{"formula": "clean C54-TiSi2(001)", "case": "surface Ti atom (bonded to H and 8 Si; level with the adsorbate-free surface's top heavy atom) beside intact adsorbed SiH3Cl, coverage 0.64 per nm²", "xc": "r2SCAN ΔSCF on r2SCAN+rVV10 geometries", "remark": "its lab check passed, but had no case like this; the thin slab distorts; the surface is metastable, as it has a lower form; its calibration, in a metal, may not carry over; at best metastable, as a reacted form is lower", "core-level Ti 2p3/2 binding energy (from the Fermi level, calibrated to one measured line) [eV]": 453.94}
{"formula": "bare TiN(100) surface", "case": "surface Ti atom (bonded to 5 N, and to N of the adsorbate; level with the adsorbate-free surface's top heavy atom; one of 4 alike) beside the adsorbed product of the step Sn(NMe2)4 → Sn(NMe2)3* + NMe2*, coverage 0.86 per nm²", "xc": "RPBE ΔSCF on r2SCAN+rVV10 geometries", "remark": "its lab check passed, but had no case like this; its calibration, in a metal, may not carry over; the product may have lower forms", "core-level Ti 2p3/2 binding energy (from the Fermi level, calibrated to one measured line) [eV]": 455.02}
{"formula": "hydroxylated anatase TiO2 (001) facet with 4.7 singly coordinated OH groups per nm²", "case": "surface Ti atom (bonded to 6 O; 1.5 Å below the adsorbate-free surface's top heavy atom) beside intact adsorbed trisilylamine, coverage 0.78 per nm²", "xc": "r2SCAN ΔSCF on r2SCAN+rVV10 geometries", "remark": "its lab check passed, but had no case like this; the real surface's full reconstruction is left out; its calibration, in a metal, may not carry over; less sure, as electrons probably drifted into a level that the hole pulls down; less sure for a transition metal in a compound", "core-level Ti 2p3/2 binding energy (from the vacuum level of the adsorbate-free surface, calibrated to one measured line) [eV]": 463.31}
{"formula": "TiN(001)/m-HfO2(010)/TiN(001) (+7.5 O/nm²)", "case": "Ti atom (bonded to 3 O at 1.92 to 2.19 Å and 3 N at 2.12 to 2.25 Å; bonded to the added O; 0.4 Å outside the electrode's outer plane) at O on N's site (0.3 Å into the electrode from the electrode's outer plane) in a stack", "xc": "r2SCAN ΔSCF", "remark": "atoms' shifts narrowly missed their lab check; one small model of the interface", "core-level Ti 2p3/2 binding energy (from the Fermi level, calibrated to one measured line) [eV]": 456.33, "core-level Ti 2p binding-energy shift (relative to the mean line inside the electrode without the defect) [eV]": 1.18}